Calculated properties

Crystal  Symmetry  Case  Theory  Remark  Surface energy σ [J m⁻²]
Ga1 In1 Te1  P3m1  (11-20) surface, 10.4 Å slab  WC  doubtful: it includes the strain energy of another functional's geometry  0.4
O7 P1 V3  R3m  (11-20) surface, 8.0 Å slab  r2SCAN+D3(BJ)-ATM  doubtful: it includes the strain energy of another functional's geometry  1.7
Mg1 Pd1 Y1  P-62m  (10-10) surface, 6.4 Å slab  HSE06  doubtful: it includes the strain energy of another functional's geometry  1.2
Ba1 Cu2 Mg1  R-3m  (11-20) surface, 9.0 Å slab  r2SCAN  -  0.7
Cu2 Hf1 Sc3  P4/mmm  (1 1 0) surface, 4.5 Å slab  HSEsol+SOC  doubtful: it includes the strain energy of another functional's geometry  1.4
In4 Pd1  P4/nbm  (0 0 1) surface, 11.6 Å slab  LDA  doubtful: it includes the strain energy of another functional's geometry  0.6
O2 Pb1  Pnma  (1 0 0) surface, 8.1 Å slab  PBEsol  -  0.6
Au1 Ga1 Se2  Pna21  (0 1 0) surface, 8.5 Å slab  LDA  doubtful: it includes the strain energy of another functional's geometry  0.3
Ca1 Mn1 Ru1 Si2  I-4m2  (1 0 0) surface, 6.0 Å slab  r2SCAN  -  1.8
Rb2TlBr3  Immm  (100) surface, 9.5 Å film  AM05  doubtful: it includes the strain energy of another functional's geometry  0.2
Ga1 In2 Mg1  I-4m2  (1 1 0) surface, 4.4 Å slab  PBEsol  -  0.7
Mo1 Si1 Ti1  Pnma  (0 0 1) surface, 8.0 Å slab  r2SCAN+D3(BJ)-ATM  doubtful: it includes the strain energy of another functional's geometry  2.8